Calculated properties

DFT-PBE gives the YNbO4 (001) surface (space group P2/c, No. 13) (10.6 Å film) an IP of 7.20 eV. DFT-PBEsol gives the (110) surface of zinc-blende SiGe (space group F-43m) (4.0 Å film, hydrogen-capped) an IP of 4.94 eV. LDA+U predicts that a 2D slab of FeOCl (space group Pmmn, No. 59) (2 layers) (remark: not the ground state) has an IP of 7.23 eV. RPBE gives a 2D slab of WSSe (space group P-3m1, No. 164) (2 layers) an IP of 5.53 eV.